| Crystal | Case | Method | Remark | Result |
|---|---|---|---|---|
| non-crystalline In–Ga–Zn oxide with [In]:[Ga]:[Zn] = 10:1:1 | O atom (bonded to 4 In at 2.11 to 2.35 Å) (the higher in coupling of 2 such), no defects, quench #4 | r²SCAN with semicore states | such values missed their lab check; a learned potential made the glass | quadrupole coupling C_Q of ¹⁷O 3.43 MHz |
| amorphous InGaZnO4 of low density (5.53 g/cm³) | O atom (bonded to 3 In and 1 Zn; 3.53 Å from the defect) at an O vacancy (charge 0; the missing O was bonded to 1 Ga and 2 Zn; nearest metals Ga at 1.4 Å, Zn at 1.8 Å, Ga at 2.9 Å, Zn at 3.1 Å and Ga at 3.8 Å) | LAK on r²SCAN geometries | such values missed their lab check; a learned potential made the glass | quadrupole coupling C_Q of ¹⁷O -2.13 MHz |
| non-crystalline In–Ga–Zn oxide with [In]:[Ga]:[Zn] = 2:3:1 | O atom (bonded to 2 Ga at 1.77 to 1.78 Å), no defects, quench #1 | r²SCAN | such values missed their lab check; a learned potential made the glass | quadrupole coupling C_Q of ¹⁷O -5.10 MHz; field-gradient asymmetry η 0.89 |
| amorphous Ga-Zn-O with Ga:Zn = 1:1 | O atom (bonded to 2 Ga and 1 Zn; 2.98 Å from the defect) at an O vacancy (charge 0; the missing O was bonded to 1 Ga and 2 Zn; nearest metals Ga at 1.4 Å, Zn at 1.6 Å, Zn at 2.2 Å, Ga at 3.1 Å and Ga at 3.5 Å) | r²SCAN | such values missed their lab check; a learned potential made the glass | quadrupole coupling C_Q of ¹⁷O 4.72 MHz; field-gradient asymmetry η 0.50 |
| non-crystalline In–Ga–Zn oxide with [In]:[Ga]:[Zn] = 3:1:2 | O atom (bonded to 2 In and 1 Zn; to 3 In without the defect; 3.90 Å from the defect) at an O vacancy (charge +2; the missing O was bonded to 2 In and 1 Zn; nearest metals Zn at 2.0 Å, In at 2.3 Å, In at 2.6 Å, Ga at 3.2 Å and Zn at 3.3 Å) | LAK on r²SCAN geometries | such values missed their lab check; a learned potential made the glass; the sign means little, as η is near 1 | quadrupole coupling C_Q of ¹⁷O -3.73 MHz |
| amorphous In-Ga-Zn oxide (In:Ga:Zn = 1:2:1) | O atom (bonded to 1 In and 3 Ga; 3.33 Å from the defect) at interstitial H (charge -1; as a hydroxyl; nearest metals Ga at 2.5 Å, Ga at 2.6 Å, Ga at 2.6 Å, Ga at 2.6 Å and In at 2.6 Å) | r²SCAN | such values missed their lab check; a learned potential made the glass; metals trap two of the electrons, and in HSE06 such forms are almost never as stable as charge +1 | quadrupole coupling C_Q of ¹⁷O 3.81 MHz; field-gradient asymmetry η 0.75 |
| amorphous In-Ga-Zn oxide (In:Ga:Zn = 1:3:2) | O atom (neighbours Ga at 1.90 Å (which has 5 O), Ga at 1.94 Å (4 O), Zn at 2.18 Å (4 O), In at 2.25 Å (5 O); 1.91 Å from the defect) at an O vacancy (charge +2; the missing O was bonded to 3 Ga; nearest metals Ga at 1.9 Å, Ga at 1.9 Å, Ga at 2.4 Å, Zn at 2.7 Å and Zn at 3.1 Å) | r²SCAN | such values missed their lab check; a learned potential made the glass | quadrupole coupling C_Q of ¹⁷O 2.60 MHz; field-gradient asymmetry η 0.54 |
| amorphous In-Ga oxide (In:Ga = 1:5) | O atom (bonded to 3 Ga at 1.84 to 1.95 Å) (the lower in coupling of 2 such), defect-free, quenched sample 2 | r²SCAN with semicore states | such values missed their lab check; a learned potential made the glass | quadrupole coupling C_Q of ¹⁷O 4.86 MHz |
| amorphous In-Zn-O with In:Zn = 1:5 | O atom (bonded to 1 In and 3 Zn; 2.76 Å from the defect) at an O vacancy (charge +2; the missing O was bonded to 4 Zn; nearest metals Zn at 2.0 Å, Zn at 2.4 Å, Zn at 2.4 Å, Zn at 2.5 Å and Zn at 3.2 Å) | r²SCAN | such values missed their lab check; a learned potential made the glass; includes a lasting rearrangement of the glass | quadrupole coupling C_Q of ¹⁷O -1.03 MHz; field-gradient asymmetry η 0.62 |
| amorphous In-Ga-O with In:Ga = 2:1 | O atom (bonded to 2 In and 1 Ga; 3.47 Å from the defect) at an O vacancy (charge 0; the missing O was bonded to 2 In and 1 Ga; nearest metals In at 1.5 Å, In at 1.8 Å, Ga at 1.9 Å, Ga at 3.5 Å and In at 3.6 Å) | r²SCAN | such values missed their lab check; a learned potential made the glass | quadrupole coupling C_Q of ¹⁷O 5.77 MHz; field-gradient asymmetry η 0.27 |
| amorphous form of Ga2O3 | O atom (bonded to 3 Ga; 3.14 Å from the defect) at interstitial H (charge +1; as a hydroxyl; nearest metals Ga at 2.4 Å, Ga at 2.5 Å, Ga at 2.6 Å, Ga at 2.7 Å and Ga at 3.2 Å) | r²SCAN | such values missed their lab check; a learned potential made the glass | quadrupole coupling C_Q of ¹⁷O 6.15 MHz; field-gradient asymmetry η 0.30 |
| amorphous In-Ga-O with In:Ga = 1:1 | O atom (bonded to 3 In and 1 Ga; 3.07 Å from the defect) at an O vacancy holding two H (charge +2; as one H on metal and a hydroxyl; the missing O was bonded to 1 In and 2 Ga; nearest metals Ga at 1.8 Å, Ga at 1.9 Å, In at 2.4 Å, Ga at 3.4 Å and In at 3.8 Å) | HSE06 on r²SCAN geometries | such values missed their lab check; a learned potential made the glass; the sign means little, as η is near 1 | quadrupole coupling C_Q of ¹⁷O 2.36 MHz |
| non-crystalline In–Ga–Zn oxide with [In]:[Ga]:[Zn] = 2:1:2 | O atom (neighbours Ga at 1.86 Å (which has 5 O), Zn at 1.96 Å (4 O), In at 2.02 Å (5 O); 2.5 Å from the defect) at interstitial H (charge -1; as H on metal; nearest metals Zn at 1.7 Å, Zn at 1.7 Å, In at 2.7 Å, In at 3.2 Å and Zn at 3.4 Å) | LAK on r²SCAN geometries | such values missed their lab check; a learned potential made the glass; usually not the lowest form at this charge | quadrupole coupling C_Q of ¹⁷O 3.31 MHz; field-gradient asymmetry η 0.21 |
| non-crystalline In–Ga–Zn oxide with [In]:[Ga]:[Zn] = 1:1:2 | O atom (bonded to 3 In and 1 Zn; 2.64 Å from the defect) at interstitial H (charge -1; as a hydroxyl; nearest metals Ga at 2.3 Å, Zn at 2.4 Å, Zn at 2.5 Å, Ga at 2.6 Å and In at 2.8 Å) | LAK on r²SCAN geometries | such values missed their lab check; a learned potential made the glass; metals trap two of the electrons, and in HSE06 such forms are almost never as stable as charge +1; includes a lasting rearrangement of the glass | quadrupole coupling C_Q of ¹⁷O -1.57 MHz |
| amorphous form of In2O3 | O atom (bonded to 4 In at 2.09 to 2.28 Å), no defects, quench #1 | r²SCAN | such values missed their lab check; a learned potential made the glass | quadrupole coupling C_Q of ¹⁷O 2.43 MHz; field-gradient asymmetry η 0.40 |
| amorphous In-Ga-O with In:Ga = 3:1 | O atom (bonded to 3 In and 1 Ga at 1.92 to 2.41 Å), no defects, quench #4 | r²SCAN | such values missed their lab check; a learned potential made the glass | quadrupole coupling C_Q of ¹⁷O -4.01 MHz; field-gradient asymmetry η 0.58 |
| amorphous In-Zn-O with In:Zn = 1:2 | O atom (neighbours Zn at 1.91 Å (which has 3 O), Zn at 1.92 Å (4 O), Zn at 2.05 Å (4 O), In at 2.13 Å (6 O); 2.56 Å from the defect) at an O vacancy holding one H (charge +1; as H on metal; the missing O was bonded to 2 In and 2 Zn; nearest metals Zn at 1.9 Å, In at 2.1 Å, In at 2.3 Å, Zn at 2.9 Å and Zn at 3.5 Å) | HSE06 on r²SCAN geometries | such values missed their lab check; a learned potential made the glass; the sign means little, as η is near 1 | quadrupole coupling C_Q of ¹⁷O -2.24 MHz; field-gradient asymmetry η 0.82 |
| non-crystalline In–Ga–Zn oxide with [In]:[Ga]:[Zn] = 1:3:6 | O atom (bonded to 1 In, 1 Ga and 1 Zn; 3.66 Å from the defect) at interstitial H (charge +1; as a hydroxyl; nearest metals Ga at 2.4 Å, In at 2.6 Å, In at 2.6 Å, Zn at 2.7 Å and Zn at 2.9 Å) | LAK on r²SCAN geometries | such values missed their lab check; a learned potential made the glass | quadrupole coupling C_Q of ¹⁷O 3.35 MHz |
| non-crystalline In–Ga–Zn oxide with [In]:[Ga]:[Zn] = 1:1:4 | O atom (bonded to 1 Ga and 2 Zn at 1.85 to 1.98 Å), no defects, quench #3 | r²SCAN | such values missed their lab check; a learned potential made the glass; the sign means little, as η is near 1 | quadrupole coupling C_Q of ¹⁷O 3.52 MHz; field-gradient asymmetry η 0.90 |
| amorphous In-Zn-O with In:Zn = 1:1 | O atom (bonded to 4 In and 1 Zn at 2.00 to 2.62 Å), no defects, quench #3 | LAK on r²SCAN geometries | such values missed their lab check; a learned potential made the glass | quadrupole coupling C_Q of ¹⁷O 3.22 MHz |
| amorphous In-Ga-Zn oxide (In:Ga:Zn = 5:1:3) | O atom (bonded to 3 In and 2 Zn at 2.01 to 2.61 Å), defect-free, quenched sample 2 | r²SCAN | such values missed their lab check; a learned potential made the glass | quadrupole coupling C_Q of ¹⁷O 3.51 MHz; field-gradient asymmetry η 0.59 |